Simulation summary

| crystal | space group | system | theory | remark | result |
|---|---|---|---|---|---|
| Cd3HgZn2S6 | P3m1, No. 156 | P-for-S substitution (site 5 of 6), sublattice concentration 1/18 | WC | doubtful | net μ_spin per cell 0.391 μB; maximum spin magnetic moment on a single atom 0.087 μB |
| MgMn2P2O8F2 | P1, No. 1 | neutral Mg-on-Mn antisite (site 1 of 2), 30-atom supercell | GGA-PBEsol | - | net μ_spin per cell 11 μB; maximum spin magnetic moment on a single atom 3.105 μB |
| stannite Cu2ZnSiTe4 | I-42m | Nb substituting for Si, 1 in 4 | r²SCAN | - | net μ_spin per cell 1 μB; maximum spin magnetic moment on a single atom 0.874 μB |
| Na3CrCl6 | P-31c, No. 163 | S-for-Cl substitution, sublattice concentration 1/24 | r²SCAN+rVV10 | doubtful | net μ_spin per cell 11 μB; maximum spin magnetic moment on a single atom 2.832 μB |
| La2FeAlO6 | C2/m, No. 12 | N-for-O substitution (5-fold site), N doping level: 16.7% | GGA-PBEsol | doubtful | net μ_spin per cell 4 μB; maximum spin magnetic moment on a single atom 2.713 μB |
| M-YTaO4 | C2/c | Mo substituting for Ta, 25% Mo | GGA-PBEsol | - | net μ_spin per cell 1 μB; maximum spin magnetic moment on a single atom 0.507 μB |
| CuGaW2O8 | C2/c, No. 15 | Zn-for-Ga substitution, sublattice concentration 1/4 | r²SCAN | - | net μ_spin per cell 1 μB; maximum spin magnetic moment on a single atom 0.274 μB |
| ordered Sr0.5Ca0.5Al2O4 | Imm2, No. 44 | N-for-O substitution (site 1 of 3), sublattice concentration 1/24 | optPBE-vdW | - | net μ_spin per cell 1 μB; maximum spin magnetic moment on a single atom 0.521 μB |
| BaCa2MgSi2O8 | P-3 | Na substituting for Ca, 1 in 6 | PBEsol+D3(BJ) | - | net μ_spin per cell 0.999 μB; maximum spin magnetic moment on a single atom 0.159 μB |
| Ca2SbAt | R-3m, No. 166 | neutral vacant At site, 28-atom supercell | WC | doubtful: the moment doesn't fit the electron count, so bands are partly filled on this k-mesh | net μ_spin per cell 0.750 μB; maximum spin magnetic moment on a single atom 0.008 μB |
| Zn2Ti3O8 | C2/m, No. 12 | Sb-for-Zn substitution, sublattice concentration 1/4 | GGA-PBEsol | doubtful: the moment doesn't fit the electron count, so bands are partly filled on this k-mesh | net μ_spin per cell 0.875 μB; maximum spin magnetic moment on a single atom 0.269 μB |
| ordered Mg0.375Zn0.625O | R3m, No. 160 | neutral vacant Zn site (site 2 of 5), 48-atom supercell | optB86b-vdW | - | net μ_spin per cell 1.902 μB; maximum spin magnetic moment on a single atom 0.329 μB |
| TaVO5 | Pnma, No. 62 | Cr-for-vanadium substitution, sublattice concentration 1/4 | GGA-PBEsol | - | net μ_spin per cell 1 μB; maximum spin magnetic moment on a single atom 0.620 μB |
| CrAl | Pnma, No. 62 | neutral vacant Cr site (next to 8 Al and 6 Cr), 32-atom supercell | LDA | doubtful: the moment doesn't fit the electron count, so bands are partly filled on this k-mesh | net μ_spin per cell 5.653 μB; maximum spin magnetic moment on a single atom 2.296 μB |
| InAl2As3 | P3m1, No. 156 | Ge-for-As substitution (site 2 of 6), sublattice concentration 1/24 | r²SCAN | doubtful: the moment doesn't fit the electron count, so bands are partly filled on this k-mesh | net μ_spin per cell 0.559 μB; maximum spin magnetic moment on a single atom 0.054 μB |
| ordered Cd0.75Zn0.25O | Pmn2_1, No. 31 | Au-for-Cd substitution (site 1 of 2), sublattice concentration 1/12 | r²SCAN | - | net μ_spin per cell 1 μB; maximum spin magnetic moment on a single atom 0.300 μB |
| RbNiC2N2Cl | I4/mmm, No. 139 | neutral C-on-Cl antisite, 28-atom supercell | PBEsol+U | - | net μ_spin per cell 5 μB; maximum spin magnetic moment on a single atom 1.772 μB |
| PtBr2I2 | P-1 | neutral I vacancy (site 1 of 2), 30-atom cell | BEEF-vdW | - | net μ_spin per cell 0.998 μB; maximum spin magnetic moment on a single atom 0.209 μB |
| TiS3 | P2_1/m, No. 11 | La-for-Ti substitution, sublattice concentration 1/8 | vdW-DF2 | - | net μ_spin per cell 0.992 μB; maximum spin magnetic moment on a single atom 0.089 μB |
| La2CrO6 | C2/c, No. 15 | Cl-for-O substitution (site 3 of 3), sublattice concentration 1/24 | r²SCAN+rVV10 | - | net μ_spin per cell 1 μB; maximum spin magnetic moment on a single atom 0.808 μB |
| NaBC | P-6m2 | Ge substituting for B, 1 in 12 | DD-RSH-CAM | doubtful | net μ_spin per cell 0.000 μB; maximum spin magnetic moment on a single atom 0.000 μB |
| 8H-SiC | P63mc | Ir substituting for Si (site 3 of 4), 12.5% Ir | r²SCAN | doubtful | net μ_spin per cell 0.100 μB; maximum spin magnetic moment on a single atom 0.081 μB |
| BeZn3O4 | Pmn21 | Ag substituting for Zn (site 1 of 2), 1 in 12 | r²SCAN | - | net μ_spin per cell 1 μB; maximum spin magnetic moment on a single atom 0.325 μB |
| cubic AlN | F-43m, No. 216 | Te-for-Al substitution, sublattice concentration 1/27 | BLYP+U | doubtful | net μ_spin per cell 0.334 μB; maximum spin magnetic moment on a single atom 0.054 μB |
| molybdite (MoO3) | - | Fe-for-Mo substitution, Fe doping level: 12.5% | r²SCAN+rVV10 | - | net μ_spin per cell 2 μB |
| ZrVAt6 | P-31m | neutral Zr interstitial, 24-atom cell | rev-vdW-DF2 | doubtful: the moment doesn't fit the electron count, so bands are partly filled on this k-mesh | net μ_spin per cell 9.995 μB; maximum spin magnetic moment on a single atom 2.381 μB |
| two-layer pseudowollastonite (CaSiO3) | C2/c, No. 15 | Ag-for-Ca substitution (site 2 of 2), sublattice concentration 1/6 | optB88-vdW | - | net μ_spin per cell 1 μB; maximum spin magnetic moment on a single atom 0.451 μB |
| MnPt7 | I4/mmm, No. 139 | neutral interstitial O atom, 32-atom supercell | HSE03 | doubtful | net μ_spin per cell 2.074 μB |
| Ba2ZnAs2 | C2/c, No. 15 | Au-for-Zn substitution, sublattice concentration 1/6 | EV93 | doubtful | net μ_spin per cell 0.190 μB; maximum spin magnetic moment on a single atom 0.009 μB |
| ScCr2Pd9 | P4/mmm, No. 123 | neutral Pd-on-Sc antisite, 48-atom supercell | GGA-PBEsol | not the ground state; doubtful | net μ_spin per cell 21.14 μB |
| Eu2H3Cl | P-3m1, No. 164 | neutral vacant Eu site, 24-atom supercell | GGA-PBEsol | - | net μ_spin per cell 47 μB; maximum spin magnetic moment on a single atom 6.511 μB |
| AgMnInTe3 | P1, No. 1 | neutral Te self-interstitial, 36-atom supercell | mBEEF | - | net μ_spin per cell 0.000 μB; maximum spin magnetic moment on a single atom 4.390 μB |